When the sodium lithium cadmium chloride NaLiCd2Cl6 (space group R3) is calculated with r2SCAN, the mean Bader atomic volume of sodium is 9.0 Å³, the mean Bader atomic volume of lithium is 3.8 Å³, the mean Bader atomic volume of cadmium is 16.2 Å³ and the mean Bader atomic volume of chlorine is 30.8 Å³.
When (S8)3(PBr3) (space group R3m) is calculated with r2SCAN+rVV10, the mean Bader atomic volume of phosphorus is 19.5 Å³, the mean Bader atomic volume of sulfur is 25.2 Å³ and the mean Bader atomic volume of bromine is 37.3 Å³.
When intermetallic Sc8Zn2In (space group C2/m) is calculated with r2SCAN, the mean Bader atomic volume of scandium is 16.4 Å³, the mean Bader atomic volume of zinc is 32.1 Å³ and the mean Bader atomic volume of indium is 41.5 Å³.
When the strontium nickel bismuth antimonide Sr2Ni4BiSb3 (space group P-4m2) is calculated with r2SCAN, the mean Bader atomic volume of strontium is 18.7 Å³, the mean Bader atomic volume of nickel is 16.5 Å³, the mean Bader atomic volume of bismuth is 26.3 Å³ and the mean Bader atomic volume of antimony is 27.3 Å³.
We ran r2SCAN+U+rVV10 on Ni(NH3)4(NO2)2 (space group C2/m) and found that its mean Bader atomic volume of nickel is 9.3 Å³, its mean Bader atomic volume of oxygen is 15.2 Å³, its mean Bader atomic volume of nitrogen is 12.5 Å³ and its mean Bader atomic volume of hydrogen is 3.3 Å³.
We ran r2SCAN on intermetallic Ta2Ir2In (space group P4/mbm) and found that its mean Bader atomic volume of tantalum is 13.4 Å³, its mean Bader atomic volume of iridium is 20.5 Å³ and its mean Bader atomic volume of indium is 19.3 Å³.
We ran r2SCAN on intermetallic Ag6Al5 (space group P-1) and found that its mean Bader atomic volume of silver is 19.7 Å³ and its mean Bader atomic volume of aluminum is 12.5 Å³.
When intermetallic CoPd12Au3 (space group P4/mmm) is calculated with r2SCAN, the mean Bader atomic volume of cobalt is 11.0 Å³, the mean Bader atomic volume of palladium is 15.1 Å³ and the mean Bader atomic volume of gold is 17.2 Å³.
When Pd5SbAs (space group P4/mmm) is calculated with r2SCAN, the mean Bader atomic volume of palladium is 16.5 Å³, the mean Bader atomic volume of antimony is 18.0 Å³ and the mean Bader atomic volume of arsenic is 14.4 Å³.
We ran r2SCAN+rVV10 on Sb4Se3S3 (space group Pmc21) and found that its mean Bader atomic volume of antimony is 22.8 Å³, its mean Bader atomic volume of selenium is 28.8 Å³ and its mean Bader atomic volume of sulfur is 27.2 Å³.
When the thallium copper gold selenide Tl2CuAuSe4 (space group I-4) is calculated with r2SCAN+rVV10, the mean Bader atomic volume of thallium is 26.9 Å³, the mean Bader atomic volume of copper is 15.3 Å³, the mean Bader atomic volume of gold is 27.4 Å³ and the mean Bader atomic volume of selenium is 29.4 Å³.
We ran r2SCAN+rVV10 on C11H13N5 (space group P-1) and found that its mean Bader atomic volume of carbon is 9.6 Å³, its mean Bader atomic volume of hydrogen is 6.0 Å³ and its mean Bader atomic volume of nitrogen is 16.3 Å³.